| Formula | Space group | Functional | Field gradient Vzz (Sr) [×10²¹ V/m²] | Field gradient's asymmetry (Sr) | Quadrupole coupling size (Sr) [MHz] | Highest NQR line (Sr) [MHz] |
|---|---|---|---|---|---|---|
| Ba12SrAu7 | R-3 | r²SCAN | -0.63 | 0.00 | 4.66 | 0.777 |